DFT results

Task: estimate the HSE12s result for the (101) surface of La2Sc4Ge3O2 [I4/mmm] (8.4 Å film).
Answer: theoretical electronic band gap 0.00 eV